Calculations on tricarbonyl(2,3-dimethylbutadiene)ruthenium adsorbed on Si(100)-(2×1), with one Cl on each dimer atom (coverage 0.85 per nm², intact) with r2SCAN+rVV10 yield a nearest nonbonded approach of adsorbate Ru to surface Cl of 4.04 Å.